First-principles data

With MS-B86bl, we obtain for Sn5GaMg4 (P4/mmm) a D(E) averaged from about 0.2 eV below to about 0.2 eV above EF of 0.416 states/eV per atom.

With DFT-HSE06, we obtain for Zn2PtY3(10-10) (P-3m1) (thickness t = 8.5 Å) a D(E) averaged from about 0.2 eV below to about 0.2 eV above EF of 0.589 states/eV per atom.

Calculations on Ni3Si4(10-11) (R-3m) (thickness t = 9.3 Å) with r2SCAN+rVV10 yield a D(E) averaged from about 0.2 eV below to about 0.2 eV above EF of 0.411 states/eV per atom.

With DFT-HSE06, we obtain for Rh3Mn2Si(0 1 0) (Cmmm) (thickness t = 18.9 Å) a D(E) averaged from about 0.2 eV below to about 0.2 eV above EF of 0.224 states/eV per atom, a near-EF spin polarization of 9.65 % and a largest on-site spin moment of 4.411 μ_B.

Calculations on the (11-20) surface of V3WAl2C2 (P3m1) (4.4 Å film) with DFT-HSE06 yield a D(E) averaged from about 0.2 eV below to about 0.2 eV above EF of 0.223 states/eV per atom.

With DFT-r2SCAN, we obtain for ZnNiRhTa(1 0 0) (I-4m2) (thickness t = 7.7 Å) a D(E) averaged from about 0.2 eV below to about 0.2 eV above EF of 0.590 states/eV per atom.

With DFT-r2SCAN, we obtain for AuNb4(1 0 0) (C2/m) (thickness t = 6.7 Å) a D(E) averaged from about 0.2 eV below to about 0.2 eV above EF of 1.465 states/eV per atom.

Calculations on ZnNiBe6 (R-3m) with SG4 yield a D(E) averaged from about 0.2 eV below to about 0.2 eV above EF of 0.195 states/eV per atom.

Calculations on GaNi2Ti2(1 0 0) (P4/mbm) (thickness t = 10.0 Å) with SOGGA yield a D(E) averaged from about 0.2 eV below to about 0.2 eV above EF of 1.066 states/eV per atom.

Calculations on Sn6AuNi(1 0 0) (C2/m) (thickness t = 9.4 Å) with DFT-PBEsol yield a D(E) averaged from about 0.2 eV below to about 0.2 eV above EF of 0.398 states/eV per atom.

Calculations on the (10-10) surface of Y2Pt3Cu (P63/mmc) (14.1 Å film) with HISS yield a D(E) averaged from about 0.2 eV below to about 0.2 eV above EF of 0.394 states/eV per atom.

With mTASK, we obtain for the (311) surface of Au3Cu (Pm-3m) (7.2 Å film) a D(E) averaged from about 0.2 eV below to about 0.2 eV above EF of 0.247 states/eV per atom.

With DFT-r2SCAN, we obtain for Ti2NbHfO8(1 0 0) (Cmmm) (thickness t = 9.9 Å) a D(E) averaged from about 0.2 eV below to about 0.2 eV above EF of 0.205 states/eV per atom, a near-EF spin polarization of 95.73 % and a largest on-site spin moment of 0.517 μ_B.

Calculations on NbTiZrN3(1 1 0) (I4mm) (thickness t = 8.8 Å) with DFT-PBEsol yield a D(E) averaged from about 0.2 eV below to about 0.2 eV above EF of 0.435 states/eV per atom.

Calculations on ordered SnAs0.8P0.2(1 0 0) (I4/mmm) (thickness t = 6.0 Å) with DFT-HSE06 (remark: doubtful: the cell's symmetry or starting geometry may have kept it from a lower structure) yield a D(E) averaged from about 0.2 eV below to about 0.2 eV above EF of 0.447 states/eV per atom.

Calculations on NiSrSiN (P4/nmm) with DFT-HSE06 yield a D(E) averaged from about 0.2 eV below to about 0.2 eV above EF of 0.266 states/eV per atom.